Calculated properties

crystal & case & theory & remark & energy of the final state relative to the neutral dangling bond alone and HF in the gas [eV] \\
\hline
trivalent Si center back-bonded to two N atoms and one O atom near the Si(001)/Si$_{2}$N$_{2}$O interface & 3.4 Å into the amorphous Si2N2O from interface 2, total charge 0, reaction: Si• + HF → Si-F + H & LC-ωPBE & one path at one site in one model; the released atom ends up bonded, not free; an end point may not be fully relaxed; not checked against measurements & -0.78 \\